{"formula": "C interstitial at the asymmetric Σ75 (3 -4 0)/(2 -11 10) grain boundary in fcc Cu (misorientation 52.2°)", "case": "number 1 of 70 candidate sites, most stable first, ranked by a machine-learned force field, solute areal density 1.04 nm⁻²", "xc": "RPBE", "remark": "not checked against measurements", "segregation energy, E_seg = E(segregated) − E(most stable site in bulk Cu) [eV]": -0.74}